Calculated properties

gaseous AuCl3 (name: gold trichloride) was studied in PBE0-D3(BJ)//ωB97X-D3(BJ) (remark: not checked against measurements; an electronic state is unsure), where its IP_vert equals 10.69 eV.
Within r2SCAN-D4//ωB97X-D3(BJ), gaseous TaCl4(OCH2CF3) (name: tetrachloro(2,2,2-trifluoroethoxo)tantalum) (remark: not checked against measurements) is found to have an IP_vert of 10.42 eV, an adiabatic ionization energy (AIE) including structural rearrangement of the cation of 9.71 eV, a vertical electron affinity of 1.43 eV, an adiabatic electron affinity of 2.14 eV and an E(neutral) − E(anion) at the anion's equilibrium geometry of 2.48 eV.
Within ωB97M-V//ωB97X-D3(BJ), gaseous InH3(PH3) (name: trihydrido(phosphine)indium) (remark: not checked against measurements) is found to have an IP_vert of 9.86 eV, an adiabatic ionization potential (cation consists of loosely bound fragments) of 7.45 eV, an adiabatic electron affinity (AEA) with the anion as a loose complex of fragments of 0.27 eV and a vertical detachment energy (VDE) of the anion as a loosely bound fragment complex of 1.27 eV.
gaseous Mo(C2H4)(CO)2 (name: dicarbonyl(ethylene)molybdenum) was studied in CCSD(T)//ωB97X-D3(BJ) (remark: not checked against measurements), where its IP_vert equals 7.51 eV, its vertical electron affinity equals 1.02 eV, its adiabatic electron affinity equals 1.11 eV and its E(neutral) − E(anion) at the anion's equilibrium geometry equals 1.73 eV.
gaseous VO(OiPr)2 (name: diisopropoxooxovanadium) was studied in ωB97M-V//ωB97X-D3(BJ) (remark: not checked against measurements), where its IP_vert equals 8.34 eV, its adiabatic ionization energy equals 7.97 eV, its vertical electron affinity equals 0.87 eV, its adiabatic electron affinity equals 1.35 eV and its E(neutral) − E(anion) at the anion's equilibrium geometry equals 1.90 eV.
Within ωB97M-V//ωB97X-D3(BJ), gaseous Ni(CO)3(N2) (name: tricarbonyl(dinitrogen)nickel) (remark: not checked against measurements; the double hybrid and the other functionals disagree) is found to have an IP_vert of 8.02 eV.
gaseous Fe(CO)4(NCMe) (name: (acetonitrile)tetracarbonyliron) was studied in B2GP-PLYP-D3(BJ)//ωB97X-D3(BJ) (remark: not checked against measurements; the double hybrid and the other functionals disagree), where its IP_vert equals 8.57 eV and its adiabatic ionization energy equals 7.98 eV.
gaseous NiH (name: nickel monohydride) was studied in CCSD(T)//ωB97X-D3(BJ) (remark: not checked against measurements), where its IP_vert equals 8.59 eV, its adiabatic ionization energy equals 8.59 eV and its vertical electron affinity equals 0.43 eV.
gaseous SnFCl2 (name: dichlorofluorotin) was studied in r2SCAN-D4//ωB97X-D3(BJ) (remark: not checked against measurements), where its IP_vert equals 9.99 eV, its adiabatic ionization energy equals 9.15 eV, its vertical electron affinity equals 3.21 eV, its adiabatic electron affinity equals 3.97 eV and its E(neutral) − E(anion) at the anion's equilibrium geometry equals 4.36 eV.
Within CCSD(T)//ωB97X-D3(BJ), gaseous SbCl2 (name: antimony dichloride) (remark: not checked against measurements) is found to have an IP_vert of 8.33 eV, an adiabatic ionization energy of 8.28 eV and a vertical electron affinity of 1.65 eV.
gaseous BCl2(dmae) (name: dichloro(2-dimethylaminoethoxy)borane) was studied in ωB97M-V//ωB97X-D3(BJ) (remark: not checked against measurements), where its IP_vert equals 9.82 eV and its adiabatic ionization energy equals 9.23 eV.
gaseous MoCl(CO)4 (name: tetracarbonylchloromolybdenum) was studied in ωB97M-V//ωB97X-D3(BJ) (remark: not checked against measurements), where its IP_vert equals 8.36 eV, its vertical electron affinity equals 2.92 eV, its adiabatic electron affinity equals 3.23 eV and its E(neutral) − E(anion) at the anion's equilibrium geometry equals 3.66 eV.
gaseous HfCl2(NH2)2 (name: diamidodichlorohafnium) was studied in CCSD(T)//ωB97X-D3(BJ) (remark: not checked against measurements), where its IP_vert equals 9.97 eV, its adiabatic ionization energy equals 9.24 eV, its adiabatic electron affinity equals 0.27 eV and its E(neutral) − E(anion) at the anion's equilibrium geometry equals 1.71 eV.
Within B2GP-PLYP-D3(BJ)//ωB97X-D3(BJ), gaseous PH(OMe) (name: hydrido(methoxo)phosphorus) (remark: not checked against measurements) is found to have an IP_vert of 8.10 eV, an adiabatic ionization energy of 7.83 eV, a vertical electron affinity of 0.41 eV, an adiabatic electron affinity of 0.72 eV and an E(neutral) − E(anion) at the anion's equilibrium geometry of 0.96 eV.
gaseous NbOF (name: fluorooxoniobium) was studied in PBE0-D3(BJ)//ωB97X-D3(BJ) (remark: not checked against measurements), where its IP_vert equals 8.14 eV, its adiabatic ionization energy equals 8.04 eV and its vertical electron affinity equals 1.15 eV.
gaseous GeCl(OH)3 (name: chlorotrihydroxygermane) was studied in B2GP-PLYP-D3(BJ)//ωB97X-D3(BJ) (remark: not checked against measurements), where its IP_vert equals 11.96 eV, its adiabatic ionization energy equals 11.08 eV, its adiabatic electron affinity equals 0.79 eV and its E(neutral) − E(anion) at the anion's equilibrium geometry equals 3.14 eV.
Within ωB97M-V//ωB97X-D3(BJ), gaseous TiCp(OMe) (name: (cyclopentadienyl)(methoxo)titanium) (remark: not checked against measurements) is found to have an IP_vert of 6.06 eV and an adiabatic ionization energy of 5.95 eV.
gaseous Si(O)H(OH) (name: hydrido(hydroxo)oxosilicon) was studied in r2SCAN-D4//ωB97X-D3(BJ) (remark: not checked against measurements), where its IP_vert equals 10.90 eV, its adiabatic ionization energy equals 10.41 eV, its adiabatic electron affinity equals 0.68 eV and its E(neutral) − E(anion) at the anion's equilibrium geometry equals 1.66 eV.
Within PBE0-D3(BJ)//ωB97X-D3(BJ), gaseous Si(CH2Ph)F3 (name: (benzyl)trifluorosilane) (remark: not checked against measurements) is found to have an IP_vert of 8.99 eV and an adiabatic ionization energy of 8.70 eV.
Within r2SCAN-D4//ωB97X-D3(BJ), gaseous Se(SiMe3)2 (name: bis(trimethylsilyl)selenium) (remark: not checked against measurements) is found to have an IP_vert of 8.06 eV and an adiabatic ionization energy of 7.75 eV.
Within B2GP-PLYP-D3(BJ)//ωB97X-D3(BJ), gaseous Ta(SiCl3)Cl4 (name: tetrachloro(trichlorosilyl)tantalum) (remark: not checked against measurements) is found to have an IP_vert of 9.53 eV, an adiabatic ionization energy (AIE) including structural rearrangement of the cation of 8.39 eV, a vertical electron affinity of 2.16 eV, an adiabatic electron affinity including structural rearrangement of the anion of 2.78 eV and a vertical electron detachment energy of the rearranged anion of 3.35 eV.
gaseous Zn(OH)(iPr-amd) (name: (N,N'-diisopropylacetamidinato)(hydroxo)zinc) was studied in r2SCAN-D4//ωB97X-D3(BJ) (remark: not checked against measurements), where its IP_vert equals 7.39 eV and its adiabatic ionization energy equals 7.19 eV.
gaseous Mo(PF3)5 (name: pentakis(trifluorophosphine)molybdenum) was studied in B2GP-PLYP-D3(BJ)//ωB97X-D3(BJ) (remark: not checked against measurements), where its IP_vert equals 9.36 eV, its adiabatic ionization energy equals 8.64 eV, its vertical electron affinity equals 2.31 eV, its adiabatic electron affinity equals 2.74 eV and its E(neutral) − E(anion) at the anion's equilibrium geometry equals 3.30 eV.
Within r2SCAN-D4//ωB97X-D3(BJ), gaseous ZnMeEt (name: ethyl(methyl)zinc) (remark: this method's mean absolute error is over its lab check's limit) is found to have an IP_vert of 8.67 eV.
gaseous SnF2(OH)2 (name: difluorodihydroxotin) was studied in r2SCAN-D4//ωB97X-D3(BJ) (remark: not checked against measurements), where its IP_vert equals 11.92 eV, its adiabatic ionization energy equals 11.21 eV, its vertical electron affinity equals 0.79 eV, its adiabatic electron affinity equals 1.85 eV and its E(neutral) − E(anion) at the anion's equilibrium geometry equals 3.32 eV.
gaseous Fe(CO)2(NO)2 (name: dicarbonyldinitrosyliron) was studied in B2GP-PLYP-D3(BJ)//ωB97X-D3(BJ) (remark: not checked against measurements; an electronic state is unsure), where its IP_vert equals 8.50 eV.
gaseous Mo(CO)5 (name: pentacarbonylmolybdenum) was studied in B2GP-PLYP-D3(BJ)//ωB97X-D3(BJ), where its IP_vert equals 8.59 eV.
gaseous In(C5Me5)Me (name: methyl(pentamethylcyclopentadienyl)indium) was studied in ωB97M-V//ωB97X-D3(BJ) (remark: not checked against measurements), where its IP_vert equals 6.05 eV, its adiabatic ionization energy equals 5.37 eV and its vertical electron affinity equals 0.96 eV.
Within ωB97M-V//ωB97X-D3(BJ), gaseous SiCl3(O2CH) (name: trichloro(formato)silane) (remark: not checked against measurements) is found to have an IP_vert of 11.42 eV, an adiabatic ionization energy of 10.58 eV, an adiabatic electron affinity of 0.74 eV and an E(neutral) − E(anion) at the anion's equilibrium geometry of 3.09 eV.
Within B2GP-PLYP-D3(BJ)//ωB97X-D3(BJ), gaseous Ni(CO)3(PH3) (name: tricarbonyl(phosphine)nickel) (remark: not checked against measurements; the double hybrid and the other functionals disagree) is found to have an IP_vert of 9.96 eV and an adiabatic ionization energy of 9.61 eV.
Within r2SCAN-D4//ωB97X-D3(BJ), gaseous GaMe(OtBu) (name: (tert-butoxo)(methyl)gallium) (remark: not checked against measurements) is found to have an IP_vert of 7.28 eV, an adiabatic ionization energy of 6.34 eV, a vertical electron affinity of 0.88 eV, an adiabatic electron affinity of 1.33 eV and an E(neutral) − E(anion) at the anion's equilibrium geometry of 1.56 eV.
Within PBE0-D3(BJ)//ωB97X-D3(BJ), gaseous RuOBr2 (name: dibromooxoruthenium) (remark: not checked against measurements; a ground state's spin is unsure) is found to have an IP_vert of 9.40 eV, an adiabatic ionization energy of 9.34 eV, a vertical electron affinity of 2.73 eV and an adiabatic electron affinity of 3.00 eV.